Computed values

According to RPBE on rescaled r²SCAN geometries, an additional C atom in a-MoN (mean of the supercells, without zero-point correction) (remark: not checked against measurements; a most stable site has a host atom moved to another place, and a lower one may have been missed; the glass itself settled at a saddle, which makes this unsure; leaves out a cell with no converged saddle; for H in metallic glasses such barriers are mostly above the measured ones; a learned potential made the glass) has an E_a,diff of 2.99 eV. At the PBEsol level, the band of the Ge-Si stretch of SiH3 bonded to Ge (one mode per cell) at the reacting site after the step SiH4(g) → SiH3* + H* (at the two atoms of one dimer (bare Ge and bare Ge)) on Ge(001)-(2×1) slab with the remaining surface sites passivated by chlorine (cell covering 2.6 square nanometres) (remark: not checked against measurements; the product may have lower forms) shows an integrated IR absorption intensity per cell, polarised along the surface normal of 0.1 km/mol. According to optB88-vdW//rev-vdW-DF2, the reaction SiH3Cl* → SiH3* + Cl* on Ni-terminated δ-Ni2Si(100) (axes b < a < c) precovered with 2.9 CH2CHCH2 per nm² (1.05 nm² cell) (remark: the same calculation in rev-vdW-DF2 missed its lab check on clean surfaces' barriers; the barrier may be too high, as the path starts above the reactants' lowest state; the layer rearranges into a higher form than its reference, and a lower one may exist; the barrier may be too low, as DFT didn't follow the whole path) has an apparent activation energy relative to the gas-phase reactant of -0.16 eV and a ΔE_a,app (covered − clean), with gas-phase reference states of 0.89 eV. According to r²SCAN-D4//ωB97X-D3(BJ), the gas-phase reaction Al(NH₂)Cl₂ + NH₃ → Al(NH₂)₂Cl + HCl has a ΔH_rxn at 298 K of 67.2 kJ/mol.